Computed values

Q: What does a mean-field microkinetic model on RPBE//rev-vdW-DF2 (worse than guessing on published processes) give for the thermal Ir ALD recipe on Ir(211) with Ir(HFAC)(CO)2 dosed first and H2O second (doses: 10 Pa for 2 s then 100 Pa for 10 s, with 5 s purges, hfac: hexafluoroacetylacetonate) (remark: this model missed its lab check; every site acts as a step edge in the model; the precursor already loosens a ligand as it lands; the model has no sink for the precursor's carbon, so any that stays limits growth; no sign that the precursor is stable)?
A: The highest temperature of the ALD window (scanned from 50 to 400 °C) is 400 °C.

Task: estimate the result of a mean-field microkinetic model on optB88-vdW//rev-vdW-DF2 (worse than guessing on published processes) for thermal atomic layer deposition of rhodium on Rh(211) from RhCp(cod) followed by O2 and then H2 (doses: 10 Pa for 2 s then 100 Pa for 10 s then 100 Pa for 10 s, with 5 s purges, cod: 1,5-cyclooctadiene) (remark: this model missed its lab check; every site acts as a step edge in the model; the precursor already loosens a ligand as it lands; the model has no sink for the precursor's carbon, so any that stays limits growth; no sign that the precursor is stable; saturation is unsure, as dense layers rebuild the surface).
Answer: highest temperature of the ALD window (scanned from 50 to 400 °C) 400 °C